DFT results

Task: estimate the DFT-PBEsol result for Ag5 Ba2 S1 Se5 Y1 in Cm.
Answer: softest optical mode frequency at q = 0 (negative if unstable) 33.04 cm-1